According to PBEsol on HSE06 geometries, Tc on Al's site in alpha-Al2O3 [R-3c] (charge -1, spin 1/2, about C3 symmetry, nucleus: Al with 6 O at 1.81 to 1.99 Å, 3.52 Å from the atom with the most spin, mean of 3 alike) has a ²⁷Al nuclear quadrupole coupling constant (NQCC) of -4.31 MHz and a Voronoi atomic spin population ρ of 0.001 electrons.

At the HSE level, Hf_Al–Ge_Al in wurtzite aluminium nitride [P6_3mc, hexagonal] (charge -1, spin 1/2, about Cs symmetry, nucleus: Al with 4 N at 1.86 to 1.90 Å, 3.33 Å from the atom with the most spin, mean of 2 alike) (remark: the sign means little, as η is near 1) shows a ²⁷Al nuclear quadrupole coupling constant (NQCC) of 1.92 MHz and an asymmetry parameter η of 0.96.